Simulation summary

At the DFT (r2SCAN) level, triclinic Cu3F8Zn in P1 shows a separation of the two highest valence bands in the VBM spin channel of 0.56 eV. According to DFT (r2SCAN), monoclinic As2O6Rh in C2/m has a separation of the two highest valence bands in the VBM spin channel of 0.32 eV. At the DFT (r2SCAN) level, Ca6ON2F3 in C2/m shows a separation of the two highest valence bands in the VBM spin channel of 1.72 eV. According to r2SCAN+rVV10, triclinic Ag2CaF6 in P-1 has a separation of the two highest valence bands in the VBM spin channel of 0.03 eV.